{"formula": "bare Cu(111) surface", "case": "F atom (bonded to Nb; F-Nb 1.84 Å) of intact adsorbed NbF5, surface coverage 1.14 nm⁻²", "xc": "RPBE ΔSCF on r2SCAN+rVV10 geometries", "remark": "not checked against measurements; a charge-transfer final state, so the main line may lie higher", "ΔEB(F 1s) + Φ(adsorbate-free surface), relative to the average over 5 F bonded to Nb in gaseous NbF5 [eV]": -2.73}